First-principles data

## CdHgSe3TeZn2 [Cc]
vdW-DF-C09 results
remark: doubtful: the gap is so narrow that the bands may be inverted
hole effective mass mh* harmonically averaged over directions: 0.094 m_e

## NiPt5 intermetallic [P4/mmm]
DFT-PBEsol results
N(E) within ~0.2 eV of EF: 1.713 states/eV per atom
spin polarisation of the electronic states near the Fermi level: -7.13 %
maximum local spin moment: 0.539 μ_B
orbital contribution to the magnetic moment of the most magnetic element: 0.010 μ_B

## F3HLi4 [Pm-3m], [111] axis strained uniaxially by -0.75%
DFT-PBEsol results
hole effective mass mh* harmonically averaged over directions: 1.937 m_e
ΔE vs. the undeformed cell: 0.192 meV atom⁻¹
σ (uniaxial, tension positive): -0.992 GPa

## V3W5 intermetallic [Im-3m], [111] axis strained uniaxially by +1.2%
MACE-MPA-0 (machine-learned potential) results
volume per atom: 15.2 Å3/atom

## RbYbO2 (rubidium ytterbium oxide) [R-3m]
DD-RSH-CAM results
remark: 4f levels left out
computed minimum direct band gap: 6.837 eV

## Fe2Pd3Ni3 intermetallic [Pm], +1.5% (001) biaxial strain, out-of-plane dimension fixed
PET-OMat-S (machine-learned potential) results
ΔE vs. the undeformed cell: 6.691 meV atom⁻¹
average in-plane stress (σxx + σyy)/2 (tensile > 0): 5.316 GPa

## N [C222_1], external pressure of 1 GPa
PBEsol+D3 results
remark: doubtful: it relaxed to a cell whose proportions differ from the given one's by over 8%
volume per atom: 16.2 Å3/atom

## Cs2F5HfKO [I4mm]
SevenNet-l3i5+D3(BJ) (machine-learned potential) results
formation energy per atom: -3.26 eV per atom